Simulation summary

Formula; Case; Functional; Remark; Result
coherently strained Si₀.₅Ge₀.₅ on (001) silicon; "Si atom (bonded to 2 Ge at 2.39 Å and 1 Si at 2.48 Å; 2.0 Å from the defect's centre; 4.9 Å into the Si0.5Ge0.5 from the interface) at a Si vacancy (charge 0; 3.5 Å into the Si0.5Ge0.5 from the interface) in a stack"; r2SCAN ΔSCF on HSE06 geometries; "atoms' shifts narrowly missed their lab check; one small model of the interface; the frozen core made Si's shifts 12% too large in test molecules"; Si 2p CLS vs. the mean BE in the defect-free Si₀.₅Ge₀.₅ interior 0.01 eV
orthorhombic Hf₀.₅Zr₀.₅O₂(100) film on an amorphous SiO₂ substrate; "Si atom (bonded to 4 O at 1.58 to 1.69 Å; 2.6 Å from the defect's centre; 0.9 Å into the amorphous SiO2 from the interface) at an O vacancy (charge +2; 0.4 Å into the orthorhombic Hf0.5Zr0.5O2 from the interface) in a stack"; HSE06 ΔSCF; "atoms' shifts narrowly missed their lab check; one small model of the interface; the alloy is an ordered stand-in; the frozen core made Si's shifts 12% too large in test molecules"; silicon 2p binding energy minus its average over the interior of the amorphous SiO₂ lacking the defect 0.73 eV
(001) silicon with Hf₀.₅Zr₀.₅O₂ over an interlayer of SiO₂; "Si atom (bonded to 3 O at 1.62 to 1.65 Å and 1 Si at 2.42 Å; 1.6 Å from the defect's centre; 2.6 Å into the amorphous SiO2 from the Si/SiO2 interface at the channel's lower face) at an O vacancy (charge 0; 2.3 Å into the amorphous SiO2 from the SiO2/Hf0.5Zr0.5O2 interface nearest the channel's lower face) in a stack"; r2SCAN ΔSCF on HSE06 geometries; "atoms' shifts narrowly missed their lab check; one small model of the interface; includes a wider rearrangement of the stack; the frozen core made Si's shifts 12% too large in test molecules"; change in the same atom's Si 2p binding energy on introducing the defect -0.98 eV
SiO₂/Si₀.₅Ge₀.₅(001) strained to Si; "Si atom (bonded to 1 O at 1.66 Å, 2 Si at 2.36 to 2.61 Å and 1 Ge at 2.40 Å; 1.4 Å from the defect's centre; 0.8 Å into the Si0.5Ge0.5 from the interface) at an O vacancy (charge 0; 0.4 Å into the Si0.5Ge0.5 from the interface) in a stack"; r2SCAN ΔSCF on HSE06 geometries; "atoms' shifts narrowly missed their lab check; one small model of the interface; the alloy is an ordered stand-in; the frozen core made Si's shifts 12% too large in test molecules"; Si 2p CLS vs. the mean BE in the defect-free Si₀.₅Ge₀.₅ interior 1.15 eV